Relaxed structures from a DFT study of one Ne atom in amorphous TiSi2O6

They can include metastable forms, forms that only their symmetry keeps from distorting, and reference structures, such as a clean host or a free molecule. Many lattices were held, and may come from another functional. Learned potentials proposed many of the starting structures, and made any amorphous part.

A cell of the film with one added Ne (1 Ne, 72 O, 24 Si and 12 Ti atoms), relaxed in r2SCAN+rVV10:
109
Lattice="11.3747 0.2908 -0.1007 0.285 11.7383 -0.0142 -0.1017 -0.0138 11.7786" pbc="T T T"
O 7.771 3.03 -0.046
O 10.332 3.677 0.125
O 2.373 9.419 0.153
Si 0.789 9.809 0.238
O 11.286 8.743 0.286
O 4.539 11.085 0.52
O 8.695 7.933 0.649
O 9.516 1.186 0.729
O 2.359 5.093 0.661
O 10.742 6.221 0.663
Si 3.897 9.609 0.696
Si 9.151 2.783 0.758
Ti 6.257 11.609 0.846
Si 10.288 7.72 1.013
O 4.185 3.477 1.607
O 6.46 7.523 1.61
O 0.543 10.683 1.567
O 5.881 1.503 1.654
Si 2.897 4.38 1.992
Ti 10.423 0.418 2.108
O 4.029 9.241 2.24
O 8.919 3.135 2.318
O 7.045 10.822 2.29
Si 5.302 2.742 2.511
Ti 7.989 7.322 2.451
O 1.733 3.424 2.586
O 10.038 7.862 2.628
O 11.333 1.788 2.739
O 8.273 5.613 2.842
O 6.433 3.802 2.932
O 3.337 5.488 3.093
Si 7.993 4.073 3.243
O 9.595 11.421 3.335
Si 1.118 2.32 3.58
Si 4.258 9.772 3.748
Ti 7.846 11.549 3.778
O 4.613 2.221 3.887
O 4.624 11.354 3.871
O 2.217 1.215 4.029
O 7.998 8.091 4.185
O 5.45 8.866 4.345
Si 3.749 1.008 4.498
O 7.259 1.438 4.537
O 2.849 9.583 4.478
Ti 10.188 8.046 4.602
O 0.479 8.438 4.569
O 8.352 3.764 4.796
O 0.457 3.019 4.881
Ti 3.49 5.669 4.892
Si 6.894 8.915 5.082
O 7.421 10.447 5.127
O 10.444 6.413 5.263
Si 1.9 8.584 5.313
O 2.621 7.143 5.452
O 2.646 4.229 5.552
O 5.174 5.632 5.553
Si 7.712 2.531 5.662
O 3.803 1.01 6.113
O 9.685 8.919 6.13
Si 1.305 3.542 6.16
O 6.491 3.125 6.537
O 6.71 8.329 6.568
O 8.768 1.802 6.678
O 1.717 9.275 6.759
Si 10.704 6 6.851
O 0.463 4.58 7.036
Ti 5.732 4.717 7.034
O 1.686 2.292 7.096
O 4.299 9.815 7.215
Si 2.854 1.231 7.419
O 9.345 5.556 7.567
O 11.241 7.374 7.564
Si 10.133 8.578 7.668
Si 2.756 10.004 7.75
O 2.446 11.58 7.841
O 4.212 4.31 7.95
Ti 5.713 8.963 7.943
O 6.772 5.63 8.133
Si 8.769 1.521 8.271
O 10.78 9.871 8.369
O 8.878 8.025 8.535
O 10.089 0.701 8.749
O 3.711 1.796 8.666
O 4.738 7.666 8.813
O 7.454 0.689 8.856
Ti 8.301 6.311 8.921
O 6.528 10.195 8.962
O 8.463 2.875 9.119
Si 4.058 3.291 9.196
O 2.627 9.312 9.214
Si 10.453 10.988 9.477
O 5.508 3.185 9.919
Ti 3.49 7.951 10.025
Si 7.444 11.059 10.014
Ti 7.046 2.328 10.193
O 2.926 3.825 10.208
O 9.026 10.673 10.176
O 9.225 5.577 10.325
O 2.525 6.461 10.257
O 7.009 7.273 10.275
Ne 1.018 1.612 10.451
O 0.485 4.781 10.508
O 0.239 10.622 10.706
Si 2.047 5.022 10.838
O 6.577 0.605 10.989
Si 10.466 5.121 11.232
O 6.941 10.075 11.424
O 4.605 8.529 11.501
Ti 6.77 8.226 11.66

A cell of the film with one added Ne (1 Ne, 72 O, 24 Si and 12 Ti atoms), relaxed in r2SCAN+rVV10:
109
Lattice="11.3747 0.2908 -0.1007 0.285 11.7383 -0.0142 -0.1017 -0.0138 11.7786" pbc="T T T"
O 7.713 3.115 0.019
O 10.312 3.749 0.108
O 2.322 9.485 0.2
O 11.255 8.759 0.255
Si 0.736 9.841 0.257
O 4.525 11.092 0.545
O 9.524 1.28 0.638
O 2.568 4.94 0.65
O 10.743 6.258 0.711
O 8.672 7.958 0.661
Si 3.852 9.621 0.707
Si 9.136 2.866 0.75
Ti 6.275 11.478 0.859
Si 10.267 7.758 1.025
O 4.335 3.176 1.595
O 6.44 7.472 1.602
O 0.4 10.677 1.59
Si 3.078 4.164 1.958
Ti 10.32 0.485 2.063
O 6.195 1.256 2.083
O 3.978 9.227 2.248
O 6.928 10.512 2.191
O 8.961 3.175 2.329
O 1.845 3.284 2.528
Ti 7.966 7.343 2.465
Si 5.435 2.601 2.647
O 10.015 7.915 2.634
O 11.319 1.767 2.752
O 8.269 5.637 2.876
O 6.476 3.766 3.01
O 3.555 5.249 3.065
O 9.306 11.592 3.149
Si 8.038 4.091 3.284
Si 1.151 2.259 3.556
Ti 7.564 11.715 3.585
Si 4.244 9.766 3.743
O 4.676 11.343 3.853
O 2.216 1.13 4.029
O 4.612 2.199 3.991
O 7.987 8.127 4.189
O 5.41 8.832 4.345
Si 3.739 0.955 4.528
O 0.453 8.507 4.545
O 2.836 9.666 4.499
O 7.237 1.482 4.645
Ti 10.166 8.099 4.602
O 0.521 3.028 4.832
O 8.424 3.781 4.828
Ti 3.537 5.64 4.837
O 7.327 10.548 4.944
Si 6.877 9 5.027
O 2.619 7.147 5.223
O 10.429 6.461 5.251
Si 1.895 8.592 5.256
O 2.658 4.27 5.59
O 5.171 5.679 5.6
Ne 11.435 11.828 5.571
Si 7.748 2.579 5.714
O 3.757 0.907 6.136
Si 1.313 3.551 6.145
O 9.682 8.972 6.135
O 6.748 8.484 6.547
O 6.538 3.204 6.585
O 8.804 1.881 6.747
Si 10.678 6.015 6.831
O 1.738 9.161 6.76
O 0.42 4.573 6.995
O 1.68 2.288 7.078
Ti 5.725 4.754 7.078
O 4.268 9.859 7.222
Si 2.794 1.172 7.42
O 9.312 5.578 7.543
O 11.211 7.382 7.566
Si 10.123 8.607 7.668
Si 2.717 9.965 7.754
O 2.343 11.534 7.835
Ti 5.72 9.054 7.916
O 4.211 4.257 7.957
O 6.755 5.664 8.189
Si 8.784 1.581 8.33
O 10.783 9.89 8.38
O 8.852 8.063 8.524
O 3.692 1.714 8.649
O 10.095 0.735 8.778
O 4.8 7.708 8.784
O 7.458 0.75 8.898
Ti 8.308 6.345 8.92
O 6.513 10.286 8.945
O 8.48 2.916 9.21
Si 4.039 3.209 9.173
O 2.617 9.259 9.219
Si 10.449 11.013 9.485
O 5.471 3.122 9.932
Ti 3.546 7.92 9.999
Si 7.443 11.112 10.016
O 2.871 3.716 10.153
O 9.017 10.692 10.172
Ti 7.042 2.355 10.254
O 9.299 5.674 10.307
O 2.662 6.385 10.277
O 7.005 7.256 10.317
O 0.545 4.841 10.583
O 0.227 10.663 10.719
Si 2.129 4.962 10.852
O 6.612 0.631 11.062
Si 10.5 5.192 11.25
O 6.914 10.08 11.376
O 4.568 8.55 11.508
Ti 6.756 8.219 11.681

A cell of the film with one added Ne (1 Ne, 72 O, 24 Si and 12 Ti atoms), relaxed in r2SCAN+rVV10:
109
Lattice="11.3747 0.2908 -0.1007 0.285 11.7383 -0.0142 -0.1017 -0.0138 11.7786" pbc="T T T"
O 7.719 3.109 0.014
Ne 1.649 1.388 0.096
O 10.319 3.741 0.101
O 11.262 8.75 0.248
O 2.325 9.486 0.193
Si 0.738 9.836 0.251
O 4.528 11.091 0.539
O 9.531 1.275 0.636
O 2.569 4.931 0.645
Si 9.143 2.861 0.745
O 10.744 6.251 0.705
O 8.677 7.956 0.655
Si 3.856 9.62 0.7
Ti 6.279 11.475 0.853
Si 10.271 7.752 1.018
O 4.337 3.168 1.589
O 6.444 7.469 1.595
O 0.4 10.668 1.587
Si 3.082 4.16 1.953
Ti 10.325 0.48 2.06
O 6.2 1.252 2.078
O 3.983 9.224 2.239
O 6.933 10.509 2.185
O 8.968 3.174 2.323
O 1.849 3.284 2.532
Ti 7.97 7.34 2.459
Si 5.439 2.597 2.641
O 10.019 7.908 2.627
O 11.326 1.761 2.751
O 8.272 5.634 2.871
O 6.481 3.762 3
O 3.564 5.247 3.056
O 9.312 11.589 3.147
Si 8.042 4.088 3.278
Si 1.155 2.256 3.556
Ti 7.568 11.712 3.58
Si 4.249 9.763 3.736
O 4.68 11.34 3.847
O 2.221 1.128 4.03
O 4.617 2.197 3.985
O 7.99 8.125 4.182
O 5.413 8.828 4.338
Si 3.746 0.952 4.524
O 0.455 8.503 4.537
O 2.839 9.663 4.489
O 7.241 1.479 4.638
Ti 10.169 8.094 4.596
O 0.525 3.025 4.832
O 8.426 3.778 4.822
Ti 3.543 5.64 4.828
O 7.328 10.545 4.938
Si 6.88 8.997 5.021
O 10.435 6.456 5.246
O 2.623 7.146 5.217
Si 1.897 8.59 5.247
O 2.663 4.271 5.581
O 5.176 5.677 5.592
Si 7.752 2.576 5.709
O 3.769 0.905 6.132
Si 1.321 3.551 6.142
O 9.685 8.965 6.13
O 6.751 8.48 6.54
O 6.542 3.201 6.58
O 8.808 1.878 6.74
O 1.739 9.164 6.75
Si 10.684 6.012 6.827
O 0.429 4.572 6.993
O 1.695 2.29 7.074
Ti 5.729 4.751 7.07
O 4.271 9.853 7.214
Si 2.805 1.171 7.416
O 9.318 5.573 7.538
O 11.216 7.379 7.562
Si 10.126 8.602 7.663
Si 2.72 9.963 7.746
O 2.35 11.534 7.827
O 4.216 4.253 7.95
Ti 5.723 9.05 7.91
O 6.759 5.662 8.181
Si 8.788 1.578 8.324
O 10.784 9.887 8.375
O 8.855 8.058 8.519
O 3.701 1.71 8.647
O 10.097 0.732 8.775
O 4.802 7.704 8.778
O 7.46 0.747 8.892
Ti 8.312 6.34 8.915
O 6.514 10.283 8.938
O 8.483 2.914 9.204
Si 4.046 3.208 9.168
O 2.618 9.256 9.21
Si 10.45 11.01 9.481
O 5.477 3.125 9.928
Ti 3.548 7.918 9.992
Si 7.444 11.11 10.01
O 2.875 3.714 10.145
Ti 7.046 2.353 10.249
O 9.018 10.689 10.166
O 9.301 5.668 10.302
O 2.665 6.383 10.275
O 7.008 7.252 10.312
O 0.548 4.837 10.576
O 0.228 10.658 10.714
Si 2.132 4.959 10.846
O 6.613 0.629 11.056
Si 10.503 5.185 11.243
O 6.916 10.077 11.369
O 4.571 8.549 11.5
Ti 6.761 8.216 11.674

A cell of the film with one added Ne (1 Ne, 72 O, 24 Si and 12 Ti atoms), relaxed in r2SCAN+rVV10:
109
Lattice="11.3747 0.2908 -0.1007 0.285 11.7383 -0.0142 -0.1017 -0.0138 11.7786" pbc="T T T"
O 7.717 3.111 0.022
O 10.315 3.751 0.112
O 11.238 8.77 0.239
O 2.32 9.484 0.193
Si 0.734 9.844 0.248
O 4.524 11.095 0.534
O 9.532 1.28 0.643
O 2.574 4.927 0.651
O 10.744 6.265 0.708
O 8.667 7.955 0.657
Si 3.852 9.625 0.698
Si 9.141 2.865 0.753
Ti 6.276 11.473 0.855
Si 10.263 7.763 1.019
O 4.34 3.158 1.588
O 6.437 7.466 1.597
O 0.405 10.676 1.586
Si 3.085 4.147 1.956
Ti 10.323 0.48 2.066
O 6.203 1.249 2.085
Ne 1.769 7.302 2.205
O 3.988 9.233 2.237
O 6.925 10.506 2.188
O 8.966 3.176 2.331
O 1.848 3.27 2.525
Ti 7.964 7.34 2.46
Si 5.44 2.594 2.645
O 10.013 7.92 2.629
O 11.319 1.758 2.768
O 8.269 5.636 2.874
O 6.478 3.762 3.004
O 3.57 5.224 3.067
O 9.306 11.583 3.147
Si 8.039 4.09 3.283
Si 1.154 2.255 3.562
Ti 7.564 11.712 3.583
Si 4.244 9.763 3.737
O 4.676 11.34 3.855
O 2.218 1.128 4.042
O 4.616 2.195 3.989
O 7.983 8.123 4.185
O 5.406 8.826 4.342
Si 3.744 0.952 4.532
O 2.831 9.657 4.482
O 7.24 1.478 4.642
Ti 10.159 8.099 4.601
O 0.443 8.512 4.554
O 0.528 3.036 4.833
O 8.42 3.782 4.828
Ti 3.542 5.637 4.834
O 7.321 10.543 4.941
Si 6.873 8.996 5.024
O 10.429 6.46 5.25
O 2.612 7.141 5.211
Si 1.892 8.589 5.25
O 2.668 4.27 5.595
O 5.174 5.682 5.6
Si 7.746 2.578 5.712
O 3.769 0.909 6.14
Si 1.321 3.554 6.148
O 9.67 8.967 6.136
O 6.745 8.479 6.544
O 6.534 3.201 6.582
O 8.803 1.883 6.745
Si 10.682 6.017 6.829
O 1.745 9.162 6.754
O 0.428 4.578 6.996
O 1.689 2.29 7.078
Ti 5.727 4.753 7.076
O 4.274 9.858 7.221
Si 2.801 1.173 7.42
O 9.319 5.576 7.545
O 11.212 7.385 7.563
Si 10.12 8.606 7.667
Si 2.722 9.965 7.749
O 2.347 11.534 7.828
Ti 5.723 9.049 7.916
O 4.216 4.256 7.96
O 6.759 5.661 8.186
Si 8.782 1.582 8.328
O 10.78 9.892 8.376
O 8.853 8.061 8.526
O 3.696 1.712 8.653
O 10.093 0.738 8.776
O 4.796 7.703 8.78
O 7.456 0.75 8.897
Ti 8.311 6.342 8.92
O 6.516 10.282 8.943
O 8.476 2.918 9.208
Si 4.042 3.209 9.175
O 2.616 9.259 9.214
Si 10.448 11.016 9.481
O 5.471 3.123 9.939
Ti 3.543 7.919 9.995
Si 7.444 11.111 10.014
O 2.869 3.715 10.149
O 9.018 10.694 10.171
Ti 7.043 2.355 10.256
O 9.298 5.673 10.309
O 2.661 6.385 10.286
O 7.002 7.254 10.313
O 0.546 4.841 10.585
O 0.23 10.67 10.711
Si 2.13 4.959 10.854
O 6.614 0.629 11.062
Si 10.501 5.193 11.251
O 6.915 10.078 11.373
O 4.567 8.552 11.5
Ti 6.753 8.217 11.677

A cell of the film with one added Ne (1 Ne, 72 O, 24 Si and 12 Ti atoms), relaxed in r2SCAN+rVV10:
109
Lattice="11.3747 0.2908 -0.1007 0.285 11.7383 -0.0142 -0.1017 -0.0138 11.7786" pbc="T T T"
O 7.745 3.044 -0.049
O 10.314 3.671 0.129
O 2.389 9.437 0.165
Si 0.8 9.811 0.242
O 11.305 8.737 0.272
O 2.433 5.142 0.623
O 8.709 7.928 0.647
O 9.467 1.182 0.732
O 10.753 6.216 0.68
Si 3.908 9.573 0.744
O 4.586 11.041 0.665
Si 9.123 2.786 0.758
Ti 6.307 11.592 0.883
Si 10.303 7.721 1.011
O 4.238 3.48 1.554
O 6.474 7.533 1.619
O 0.525 10.672 1.574
O 5.938 1.501 1.663
Si 2.955 4.392 1.94
Ti 10.419 0.433 2.095
O 8.907 3.142 2.32
O 3.986 9.147 2.279
O 7.128 10.819 2.312
Si 5.33 2.745 2.491
O 1.775 3.434 2.491
Ti 8.005 7.335 2.456
O 11.346 1.829 2.636
O 10.052 7.883 2.624
O 6.436 3.816 2.95
O 8.283 5.626 2.856
O 3.39 5.471 3.07
Si 7.997 4.086 3.255
O 9.644 11.477 3.39
Si 1.13 2.351 3.487
O 4.604 2.221 3.845
Si 4.257 9.761 3.751
O 4.611 11.351 3.8
Ti 7.888 11.568 3.81
O 2.203 1.229 3.956
O 8.018 8.117 4.186
Si 3.731 1.002 4.43
O 5.472 8.891 4.352
O 2.867 9.608 4.525
O 7.253 1.454 4.553
Ti 10.199 8.067 4.601
O 0.498 8.44 4.563
O 0.459 3.086 4.764
O 8.361 3.773 4.807
Ti 3.519 5.655 4.868
Si 6.914 8.933 5.09
O 7.443 10.464 5.153
O 10.429 6.429 5.256
Si 1.915 8.573 5.313
O 2.641 7.131 5.409
O 2.67 4.212 5.528
O 5.202 5.646 5.529
Si 7.715 2.545 5.675
O 3.771 0.983 6.045
Si 1.293 3.546 6.076
O 9.712 8.94 6.135
O 6.495 3.142 6.55
O 6.724 8.328 6.568
O 8.77 1.81 6.689
Si 10.713 6.004 6.836
O 1.732 9.228 6.775
O 1.608 2.244 6.965
O 0.472 4.58 6.976
Ti 5.755 4.751 7.024
O 4.314 9.824 7.235
Si 2.803 1.23 7.33
O 11.262 7.373 7.55
O 9.372 5.55 7.577
Si 10.162 8.584 7.668
Si 2.761 9.999 7.744
O 2.429 11.574 7.795
O 4.229 4.389 7.943
Ti 5.731 8.96 7.948
O 6.798 5.661 8.12
Si 8.775 1.521 8.281
O 10.807 9.873 8.381
O 3.647 1.87 8.543
O 8.91 8.026 8.537
O 10.099 0.706 8.754
O 4.745 7.679 8.827
O 7.465 0.679 8.863
Ti 8.327 6.319 8.925
O 6.583 10.168 8.961
O 8.458 2.871 9.132
Si 4.042 3.32 9.139
O 2.623 9.322 9.216
Si 10.473 10.993 9.485
O 5.481 3.135 9.869
Ne 4.289 11.438 9.899
Ti 3.486 7.965 10.027
Si 7.468 11.051 10.024
Ti 7.032 2.318 10.192
O 2.919 3.838 10.17
O 2.504 6.479 10.207
O 9.052 10.675 10.192
O 9.238 5.586 10.336
O 7.024 7.268 10.277
O 0.492 4.771 10.53
O 0.261 10.637 10.714
Si 2.057 5.04 10.812
O 6.584 0.592 10.996
Si 10.47 5.117 11.248
O 6.956 10.068 11.432
O 4.61 8.523 11.515
Ti 6.781 8.219 11.662

A cell of the film with one added Ne (1 Ne, 72 O, 24 Si and 12 Ti atoms), relaxed in r2SCAN+rVV10:
109
Lattice="11.3747 0.2908 -0.1007 0.285 11.7383 -0.0142 -0.1017 -0.0138 11.7786" pbc="T T T"
O 7.742 3.059 -0.027
O 10.305 3.703 0.17
O 2.373 9.401 0.179
O 11.272 8.77 0.314
Si 0.797 9.819 0.256
O 4.536 11.071 0.547
O 9.492 1.197 0.701
O 2.405 5.123 0.665
O 10.758 6.241 0.69
O 8.692 7.925 0.673
Si 3.896 9.594 0.72
Si 9.122 2.793 0.772
Ti 6.25 11.61 0.876
Si 10.285 7.734 1.038
O 4.169 3.464 1.647
O 6.458 7.512 1.637
O 0.559 10.715 1.572
O 5.876 1.5 1.698
Si 2.901 4.403 2.009
Ti 10.419 0.447 2.08
O 8.873 3.093 2.341
O 4.025 9.22 2.264
O 7.048 10.817 2.306
Ti 7.989 7.3 2.471
Si 5.288 2.736 2.555
O 1.699 3.488 2.588
O 11.299 1.848 2.684
O 10.028 7.875 2.652
O 8.28 5.585 2.838
O 6.41 3.803 2.986
O 3.35 5.497 3.121
Si 7.978 4.058 3.27
O 9.611 11.449 3.32
Si 1.092 2.348 3.544
Si 4.251 9.76 3.768
Ti 7.866 11.562 3.775
O 2.189 1.215 3.918
O 4.599 2.209 3.929
O 4.596 11.347 3.879
O 7.988 8.039 4.217
O 5.457 8.875 4.367
Si 3.688 0.999 4.476
O 2.851 9.556 4.509
O 7.269 1.435 4.571
Ti 10.178 8.05 4.623
O 0.477 8.425 4.596
O 8.357 3.762 4.822
O 0.443 2.999 4.877
Ti 3.479 5.643 4.925
Si 6.905 8.908 5.093
O 7.481 10.421 5.093
O 10.417 6.414 5.277
Si 1.896 8.561 5.342
O 2.606 7.114 5.484
O 2.629 4.194 5.571
O 5.162 5.626 5.587
Si 7.718 2.532 5.693
O 3.64 0.996 6.085
O 9.676 8.927 6.15
Si 1.27 3.53 6.167
O 6.494 3.129 6.564
O 6.708 8.366 6.594
O 8.77 1.808 6.718
O 1.717 9.252 6.788
Ne 5.975 0.249 6.865
Si 10.68 6.006 6.864
O 0.438 4.586 7.028
O 1.594 2.289 7.137
Ti 5.727 4.715 7.067
O 4.286 9.852 7.265
Si 2.76 1.219 7.43
O 9.326 5.56 7.588
O 11.225 7.376 7.578
Si 10.121 8.585 7.687
Si 2.734 9.999 7.786
O 2.377 11.566 7.883
O 4.199 4.306 7.972
Ti 5.712 8.995 7.97
O 6.762 5.629 8.17
Si 8.789 1.536 8.313
O 10.772 9.877 8.387
O 3.672 1.783 8.639
O 8.867 8.032 8.555
O 10.108 0.712 8.782
O 4.75 7.683 8.828
O 7.491 0.696 8.924
Ti 8.294 6.318 8.95
O 6.548 10.202 9.002
O 8.466 2.891 9.153
Si 4.035 3.264 9.197
O 2.616 9.294 9.245
Si 10.464 10.994 9.503
O 5.484 3.134 9.914
Ti 3.496 7.937 10.041
Si 7.464 11.056 10.065
Ti 7.042 2.325 10.216
O 2.909 3.789 10.223
O 2.54 6.433 10.233
O 9.048 10.671 10.22
O 9.238 5.601 10.349
O 7.005 7.266 10.307
O 0.489 4.772 10.55
O 0.264 10.628 10.716
Si 2.058 5.01 10.849
O 6.582 0.604 11.032
Si 10.467 5.136 11.266
O 4.605 8.517 11.523
O 6.95 10.071 11.46
Ti 6.767 8.221 11.69

A cell of the film with one added Ne (1 Ne, 72 O, 24 Si and 12 Ti atoms), relaxed in r2SCAN+rVV10:
109
Lattice="11.8276 0.0643 -0.23 0.0642 11.7037 0.0183 -0.2289 0.0183 12.0015" pbc="T T T"
Ti 5.131 7.812 -0.072
Ti 2.187 4.881 0.012
Si 2.808 9.715 0.144
O 10.561 4.492 0.215
O 2.494 11.286 0.321
O 6.611 0.181 0.397
O 6.841 8.176 0.408
Ti 5.312 3.987 0.644
O 9.164 0.422 0.926
O 4.04 6.96 1.16
O 6.317 5.333 1.372
O 2.269 1.925 1.519
O 2.556 9.014 1.615
Ne 10.876 9.265 1.611
Si 7.773 11.735 1.617
Si 1.995 0.342 1.669
O 2.196 4.532 1.797
O 0.399 0.127 1.878
Ti 10.696 1.11 1.889
O 4.496 3.21 2.044
Ti 10.315 4.51 2.019
Ti 6.923 8.664 2.129
O 7.812 10.241 2.223
Si 2.894 3.17 2.348
Si 3.696 8.078 2.302
O 10.835 2.84 2.37
O 8.589 4.739 2.51
O 5.139 8.873 2.459
Si 7.217 5.576 2.718
O 7.358 1.08 2.781
O 7.561 7.16 2.905
O 2.948 11.481 2.91
O 11.337 5.647 2.998
O 10.067 0.5 3.49
O 3.3 7.563 3.777
O 2.665 2.99 3.923
O 5.248 0.118 3.992
O 6.391 5.119 4.035
Si 6.541 1.08 4.176
Si 3.78 11.378 4.288
O 0.636 1.409 4.539
O 10.724 8.131 4.508
O 6.193 2.596 4.555
Ti 11.043 6.333 4.645
O 0.358 10.405 4.778
Ti 11.188 0.325 4.879
O 3.658 9.905 4.92
Si 2.071 1.968 5.016
Si 6.259 4.049 5.237
Si 3.78 8.307 5.152
O 3.088 0.743 5.308
O 9.595 5.482 5.285
O 7.418 0.516 5.421
Si 11.295 9.376 5.357
O 5.332 7.968 5.509
O 10.151 10.412 5.928
O 4.878 4.199 6.085
O 0.508 6.088 6.142
O 7.498 4.254 6.282
O 1.853 2.749 6.378
O 2.889 7.768 6.38
O 6.333 10.147 6.486
Si 8.999 4.783 6.625
O 10.904 1.012 6.688
Si 6.158 8.588 6.758
O 0.325 8.725 6.83
Si 6.968 11.579 6.838
O 7.58 7.83 6.942
O 9.935 3.54 7.058
Ti 1.341 7.322 7.198
O 5.731 0.767 7.485
Ti 10.056 11.347 7.607
Si 4.581 4.338 7.677
O 9.055 5.891 7.825
O 8.25 11.41 7.805
Si 2.241 2.75 7.931
O 3.013 4.181 8.1
O 5.006 5.814 8.057
Ti 10.865 2.531 8.248
O 5.344 8.381 8.161
O 3.318 1.589 8.34
Si 8.244 7.201 8.302
O 5.392 3.173 8.483
Si 4.928 1.61 8.6
O 10.918 10.093 8.575
O 0.84 2.602 8.701
Si 5.498 6.997 8.999
O 1.288 7.264 9.026
O 10.218 0.942 9.144
O 9.057 8.35 9.068
O 7.065 6.758 9.326
O 10.429 3.507 9.725
Si 10.194 9.259 9.771
O 5.268 1.019 10.071
O 4.66 7.005 10.361
O 7.864 1.247 10.522
Si 0.919 7.728 10.54
O 11.182 8.195 10.472
Ti 9.492 0.589 10.843
O 9.646 10.447 10.763
O 1.7 9.082 10.972
Si 6.382 1.312 11.206
Si 11.02 3.41 11.229
O 0.792 3.651 11.425
O 1.3 6.519 11.546
O 3.685 4.463 11.581
O 4.133 9.446 11.748
O 10.654 1.867 11.752
O 6.139 2.78 11.839

A cell of the film with one added Ne (1 Ne, 72 O, 24 Si and 12 Ti atoms), relaxed in r2SCAN+rVV10:
109
Lattice="11.8276 0.0643 -0.23 0.0642 11.7037 0.0183 -0.2289 0.0183 12.0015" pbc="T T T"
Ti 5.129 7.816 -0.076
Ti 2.186 4.887 0.015
Si 2.812 9.723 0.142
O 10.559 4.501 0.22
O 2.494 11.293 0.323
O 6.609 0.178 0.398
O 6.842 8.169 0.403
Ti 5.307 3.984 0.648
O 9.161 0.43 0.93
O 4.039 6.963 1.156
O 6.311 5.328 1.381
O 2.252 1.928 1.525
O 2.561 9.021 1.613
Si 7.771 11.733 1.618
Si 1.986 0.344 1.672
O 2.196 4.537 1.8
O 0.39 0.12 1.878
Ti 10.693 1.115 1.894
O 4.489 3.202 2.043
Ti 10.312 4.515 2.025
Ti 6.927 8.661 2.123
O 7.818 10.237 2.218
Si 3.7 8.082 2.299
O 10.836 2.845 2.372
Si 2.886 3.171 2.351
O 8.585 4.736 2.517
O 5.144 8.874 2.452
Si 7.212 5.573 2.724
O 7.352 1.073 2.785
O 7.557 7.158 2.906
O 2.938 11.487 2.914
O 11.329 5.652 3.008
O 10.063 0.508 3.495
O 3.306 7.564 3.772
O 2.664 2.992 3.927
O 5.238 0.122 3.996
O 6.388 5.12 4.044
Si 6.534 1.078 4.179
Si 3.77 11.381 4.292
O 0.63 1.42 4.544
O 10.724 8.144 4.508
O 6.195 2.596 4.555
Ti 11.033 6.344 4.652
O 0.358 10.419 4.791
Ti 11.184 0.337 4.886
O 3.648 9.905 4.919
Si 2.068 1.974 5.022
Si 6.257 4.048 5.243
Si 3.776 8.309 5.15
O 3.078 0.743 5.315
O 9.582 5.497 5.293
O 7.41 0.513 5.425
Si 11.292 9.387 5.364
O 5.328 7.976 5.514
O 10.146 10.421 5.933
O 4.876 4.191 6.092
O 0.494 6.092 6.15
O 7.495 4.253 6.289
O 1.853 2.757 6.383
O 2.882 7.761 6.372
O 6.314 10.158 6.502
Si 8.992 4.792 6.632
O 10.896 1.023 6.693
Si 6.148 8.596 6.767
O 0.32 8.73 6.835
Si 6.959 11.586 6.846
O 7.572 7.844 6.953
O 9.936 3.554 7.063
Ti 1.336 7.325 7.199
O 5.728 0.783 7.489
Ti 10.05 11.357 7.611
Si 4.581 4.342 7.683
O 9.042 5.899 7.833
O 8.244 11.416 7.81
Si 2.238 2.762 7.936
O 3.011 4.192 8.104
O 5.014 5.818 8.053
Ne 2.818 10.34 8.073
O 5.33 8.385 8.167
O 3.313 1.601 8.349
Ti 10.862 2.542 8.253
Si 8.237 7.212 8.312
O 5.388 3.182 8.499
Si 4.923 1.619 8.609
O 10.915 10.103 8.576
O 0.836 2.615 8.705
Si 5.491 7 9.003
O 1.292 7.271 9.027
O 10.215 0.951 9.148
O 9.056 8.357 9.076
O 7.058 6.772 9.337
O 10.424 3.517 9.73
Si 10.195 9.267 9.773
O 5.262 1.019 10.076
O 4.648 7.002 10.362
O 7.86 1.248 10.524
Si 0.922 7.735 10.54
O 11.185 8.203 10.472
Ti 9.491 0.596 10.847
O 9.649 10.455 10.768
O 1.704 9.09 10.969
Si 6.379 1.312 11.209
Si 11.017 3.419 11.234
O 0.789 3.659 11.428
O 1.303 6.527 11.546
O 3.681 4.463 11.584
O 4.136 9.454 11.742
O 10.651 1.875 11.756
O 6.136 2.779 11.844
